Simulation summary

[DFT-r2SCAN] Ba2 Ge1 Ir1 Pt1 [No. 129], 193Ir nuclear gamma resonance (NGR) spectrum: Ir isomer shift relative to Ir metal = -0.53 mm/s
[DFT-r2SCAN] Ga2 Ir2 Mg1 Y1 [No. 164], 193Ir nuclear gamma resonance (NGR) spectrum: Ir isomer shift relative to Ir metal = 0.39 mm/s
[DFT-r2SCAN] Sr4IrZn [C2/c], 193Ir Mössbauer spectrum: Ir isomer shift relative to Ir metal = 1.78 mm/s
[DFT-r2SCAN] Al4 Ir1 La2 Pd3 [No. 115], 193Ir nuclear gamma resonance (NGR) spectrum: Ir isomer shift relative to Ir metal = 0.78 mm/s